{"formula": "Mo3Ru2Ni", "sg": "P-6m2", "case": "(11-20) surface, 6.8 Å film", "xc": "r2SCAN+rVV10", "WF [eV]": 4.3}
{"formula": "Nb2IrPd", "case": "(110) thin film, approximately 8 Å thick", "xc": "GGA-PBEsol", "WF [eV]": 4.3}
{"formula": "Mo3Co2NiSi3", "sg": "P3m1", "case": "(11-20) surface, 7.6 Å film", "xc": "r²SCAN", "WF [eV]": 4.5}
{"formula": "(110) tetragonal Mg4CuO5 surface", "sg": "I4/mmm", "case": "slab thickness = 6.3 Å", "xc": "r²SCAN", "WF [eV]": 3.5}
{"formula": "(010) monoclinic CaYO4 surface", "sg": "Cm", "case": "slab thickness = 5.6 Å", "xc": "GGA-PBEsol", "WF [eV]": 4.9}
{"formula": "(001) tetragonal MgHfSb surface", "sg": "P4/nmm", "case": "slab thickness = 14.7 Å", "xc": "r²SCAN", "WF [eV]": 3.8}
{"formula": "TlAlMo2O8", "sg": "P-3m1", "case": "(10-10) surface, 4.8 Å film", "xc": "revTPSS", "WF [eV]": 4.6}
{"formula": "(100) tetragonal Ca2Pt2Pd2P3 surface", "sg": "I-4m2", "case": "slab thickness = 8.2 Å", "xc": "r²SCAN", "WF [eV]": 4.2}
{"formula": "TaRhCoZn", "sg": "I-4m2", "case": "(100) surface, 6.0 Å film", "xc": "r²SCAN", "WF [eV]": 4.6}
{"formula": "(010) orthorhombic ZrInSb2 surface", "sg": "Amm2", "case": "slab thickness = 7.9 Å", "xc": "GGA-PBEsol", "WF [eV]": 4.4}
{"formula": "BaSnBi2", "case": "(001) film, about 9 Å thick (on the ordered crystal's own axes)", "xc": "rMS-RPBEl", "WF [eV]": 3.7}
{"formula": "Mg6Pt5Ag", "case": "(001) thin film, film thickness ca. 14 Å, Miller indices {101} in the underlying tetragonal lattice, Cd substitution at the outermost Mg positions", "xc": "HSE", "WF [eV]": 4.5}